Simulation summary

HfTaC2 [P4/mmm]; PW91; mean density of states in a window of roughly ±0.2 eV centred on EF: 0.268 states/eV per atom; average vF: 7.907 10⁵ m/s
S1 Se5 Sn3 [P3m1], in the unit cell of Pt3SSe5; r2SCAN+rVV10; mean density of states in a window of roughly ±0.2 eV centred on EF: 0.208 states/eV per atom
Al1 Pt3 [Pm-3m]; DFT (LDA); mean density of states in a window of roughly ±0.2 eV centred on EF: 0.656 states/eV per atom; average vF: 3.866 10⁵ m/s
GaInNAs [R3m], at 3 GPa; PBE+rVV10L; mean density of states in a window of roughly ±0.2 eV centred on EF: 0.243 states/eV per atom
Fe4N [Pm-3m]; DFT (LDA) (remark: doubtful); mean density of states in a window of roughly ±0.2 eV centred on EF: 1.126 states/eV per atom; DOS spin polarization near EF: 33.01 %
rocksalt hafnium carbide, biaxial ε∥ = -3%, (001) plane; RPBE; mean density of states in a window of roughly ±0.2 eV centred on EF: 0.141 states/eV per atom; strain energy: 44.24 meV atom⁻¹; ⟨σ∥⟩ (tension positive): -19.61 GPa
Pt2GeSi [P4/mmm], at 4 GPa; PW91; mean density of states in a window of roughly ±0.2 eV centred on EF: 0.500 states/eV per atom; average vF: 6.464 10⁵ m/s
Bi1 Cu6 Zn1 [Pmm2], biaxial ε∥ = +1%, (010) plane; DFT (LDA); mean density of states in a window of roughly ±0.2 eV centred on EF: 0.281 states/eV per atom